Calculated properties

## Ge2TeSe2S4 (C2/m)
vdW-DF3-opt2 results
remark: doubtful: it includes the strain energy of another functional's geometry
energy relative to the composition-weighted average of Ge₂TeSe₆ and Ge₂TeS₆ in their C2/m forms: 17.68 meV/atom